| Crystal | Theory | Remark | n-type Schottky barrier [eV] | p-type Schottky barrier [eV] |
|---|---|---|---|---|
| fcc Cu(100)/γ-Sr2GeSe4(010) contact | r2SCAN+rVV10 with HSE06 band edges | this method failed a lab check: a barrier's change between two metals on one substrate | 0.643 | 1.99 |